| Compound | Symmetry | Theory | Largest Stoner product |
|---|---|---|---|
| Ba₄PbBi₅ | C2/m, no. 12 | linear response in LDA | 0.31 |